First-principles data

## AsGaInSb (#25), -4.5% uniaxial strain along [100]
CAM-B3LYP results
remark: doubtful: the step to a band edge, which was taken from another method's bands, may not hold here
calculated minimum direct energy gap: 2.538 eV

## SSe$_{7}$Zr$_{4}$ (#156)
optB86b-vdW results
calculated minimum direct energy gap: 0.861 eV